Computed values

[r2SCAN+rVV10] intermetallic BaCaNi in C2/m: mean Bader effective charge QB of Ba = 0.78 e, mean Bader effective charge QB of Ca = 0.56 e, mean Bader effective charge QB of Ni = -1.34 e
[r2SCAN+U] Cs2KNpCl6 (cesium potassium neptunium chloride) in R-3m: magnetisation μ0M = 0.13 T
[r2SCAN] Al2CS in P-4m2: conduction-band effective mass = 0.28 m_0
[r2SCAN] TaRuRh2 in P4/mmm: interband part of Im ε(ω) at a photon energy of 3 eV = 31, interband part of Im ε(ω) at a photon energy of 5 eV = 12